Calculated properties

## SnGe4Se3Te2 [I4mm], -2% biaxial strain in the (110) plane
r2SCAN results
remark: doubtful: the gap is so narrow that the bands may be inverted
harmonic mean of the directional hole effective masses: 0.077 mₑ

## ordered ZnSe0.25S0.25Te0.5 [Ama2, no. 40]
EV93 results
harmonic mean of the directional hole effective masses: 0.316 mₑ

## HgN3 [P21/c, no. 14], P = 1.5 GPa
optB88-vdW results
harmonic mean of the directional hole effective masses: 0.735 mₑ

## AlBN2 [P-4m2, no. 115], (110)-plane biaxial strain: -1.5%
GLLB-SC results
remark: doubtful
harmonic mean of the directional hole effective masses: 0.918 mₑ

## C4H10N4S2 [P-1, no. 2], P = 4 GPa
r2SCAN+D3(BJ) results
remark: doubtful
harmonic mean of the directional hole effective masses: 1.922 mₑ

## ordered ZrSe2.5S0.5 [Pm, no. 6]
GAM results
harmonic mean of the directional hole effective masses: 0.440 mₑ

## ordered SnSe0.5Te0.5, two-dimensional crystal
rMS-RPBEl results
harmonic mean of the directional hole effective masses: 0.090 mₑ

## Pb6MoW3O18 [R3]
PBEsol results
harmonic mean of the directional hole effective masses: 1.606 mₑ

## NaAgI6 [P-1, no. 2], (001) in-plane biaxial strain of +1.5%, no out-of-plane cell relaxation
PBEsol results
remark: doubtful
harmonic mean of the directional hole effective masses: 0.277 mₑ

## Ag2ZnSiTe4 [I-4, no. 82]
PBEsol results
harmonic mean of the directional hole effective masses: 0.157 mₑ
GH: 18.37 GPa
E_VRH: 49.26 GPa
elastic constant C11: 68.89 GPa
elastic constant C12: 43.53 GPa

## Ga3B2As5 [Imm2]
MS0 results
harmonic mean of the directional hole effective masses: 0.174 mₑ

## LaYScAlO6 [R3, no. 146], -0.5% [11-20] uniaxial strain
r2SCAN results
remark: doubtful
harmonic mean of the directional hole effective masses: 1.825 mₑ

## C16H11IO [P1, no. 1]
LDA results
harmonic mean of the directional hole effective masses: 2.376 mₑ

## Rb2Li4UO6 [P-3m1, no. 164]
r2SCAN results
harmonic mean of the directional hole effective masses: 1.883 mₑ

## CsCdCoH6 [P312, no. 149], P = 9 GPa
AM05 results
remark: doubtful
harmonic mean of the directional hole effective masses: 7.402 mₑ

## wolframite-type InTaO4, -3% [100] uniaxial strain
PBEsol results
remark: doubtful
harmonic mean of the directional hole effective masses: 2.152 mₑ

## Zr3Pt2NiGe3 [P3m1, no. 156], (11-20)-plane biaxial strain: -0.5%
r2SCAN+SOC results
harmonic mean of the directional hole effective masses: 0.484 mₑ
elastic strain energy: 0.799 meV per atom
mean biaxial stress (tension positive): -1.383 GPa

## CuAgCrO4 [I-4, no. 82]
PBEsol results
harmonic mean of the directional hole effective masses: 1.046 mₑ

## CsMg3CdBi3 [Pmm2]
r2SCAN results
harmonic mean of the directional hole effective masses: 0.281 mₑ
GH: 13.74 GPa
E_VRH: 34.16 GPa
Poisson's ratio (Voigt–Reuss–Hill average): 0.243
longitudinal sound velocity vl (polycrystalline): 2.647 km/s

## SiH2Br2 [C2/c, no. 15], P = 2 GPa
PBEsol+D3(BJ) results
remark: doubtful: it relaxed to a cell whose proportions differ from the given one's by over 8%
harmonic mean of the directional hole effective masses: 1.371 mₑ

## SnGeO3 [P-31m, no. 162]
r2SCAN results
remark: doubtful
harmonic mean of the directional hole effective masses: 3.456 mₑ

## 1T-HfSe2, +4.5% [1-100] uniaxial strain
r2SCAN+D3(BJ) results
harmonic mean of the directional hole effective masses: 0.559 mₑ
longitudinal stress in uniaxial tension (+) or compression (−): 5.040 GPa

## Cd2HgS2Se [Imm2, no. 44]
PBEsol results
remark: doubtful: the gap is so narrow that the bands may be inverted
harmonic mean of the directional hole effective masses: 0.082 mₑ

## CsGeSbI6 [P-31m, no. 162]
PBEsol results
harmonic mean of the directional hole effective masses: 1.096 mₑ
total-energy difference E − E(ordered P312): 47.58 meV per atom